First-principles data

[r2SCAN+rVV10] cubic (B1) AlN with 2.08% cation-site Ca and 2.08% anion-site O substitution, σ = 0, single SQS configuration, Al47CaN47O (remark: not checked against measurements): lattice constant a = 4.054 Å
[r2SCAN+rVV10] rock-salt AlN co-doped with 16.7 at.% Zn and 16.7 at.% Ge (cation basis), σ = 0, single SQS configuration, Al32Zn8Ge8N48 (remark: not checked against measurements): lattice constant a = 4.104 Å
[LDA] layered hexagonal AlN alloyed with Li and P (16.7% and 16.7% of the cation sublattice, respectively), flat layers imposed, σ = 0, single SQS configuration, Al32Li8P8N48 (remark: not checked against measurements): lattice constant a = 3.268 Å, lattice constant c = 4.048 Å
[r²SCAN] zinc blende AlN co-doped with 16.7% Sr and 16.7% Si on the cation sites, σ = 0, single SQS configuration, Al32Sr8Si8N48 (remark: not checked against measurements): lattice constant a = 4.524 Å
[LDA] layered hexagonal (held flat) AlN with Sr on 8.33% of the cation sites and Si on 8.33% of the cation sites, stress-free, one quasi-random Al40Sr4Si4N48 cell (remark: not checked against measurements): lattice constant a = 3.348 Å, lattice constant c = 4.206 Å
[r2SCAN+rVV10] wurtzite ZnO with Ca on 25% of the cation sites, (0001) film at +3% biaxial strain, one quasi-random Zn36Ca12O48 cell (remark: not checked against measurements): lattice constant a = 3.472 Å, lattice constant c = 4.972 Å
[LDA] vacancy-compensated Be-substituted B1-AlN (dopant cation fraction 18.8%, 6.25% of N sites empty), σ = 0, single SQS configuration, Al39Be9N45 (remark: not checked against measurements): lattice constant a = 3.994 Å
[HSE06] polar Pca2₁ phase of Hf0.5Zr0.5O2 with 3.12 cat.% La and H on 1.56% of anion sites, σ = 0, single SQS configuration, Zr16Hf15LaO63H (remark: not checked against measurements): lattice constant a = 5.269 Å, lattice constant b = 5.063 Å, lattice constant c = 5.091 Å
[LDA] zinc blende ZnS with Mg on 16.7% of the cation sites, stress-free, one quasi-random Zn40Mg8S48 cell (remark: not checked against measurements): lattice constant a = 5.346 Å
[PBEsol] In-doped layered hexagonal GaN (16.7% of cation sites, layers held flat), -1% biaxial strain relative to the wurtzite phase's (0001) plane, one Ga40In8N48 SQS cell (remark: not checked against measurements): lattice constant a = 3.208 Å, lattice constant c = 5.359 Å
[PBEsol] sphalerite-type Al0.67Sc0.33N with 4.17% Zn occupancy of the cation sites and 4.17% O occupancy of the anion sites, σ = 0, single SQS configuration, Al30Sc16Zn2N46O2 (remark: not checked against measurements): lattice constant a = 4.538 Å
[LDA] zinc blende polymorph of ZnO with an anion-site Se fraction of 8.33%, unstrained Zn48O44Se4 supercell (remark: not checked against measurements): lattice constant a = 4.572 Å